DFT results

titanium tritelluride [P4/mmm, No. 123], (110)-plane biaxial strain: -2% | SCAN+rVV10 | calculated E_gap 0.0 eV
Al2GeTe [I-42d, No. 122], pressure: 4 GPa | SCAN0 | calculated E_gap 2.2 eV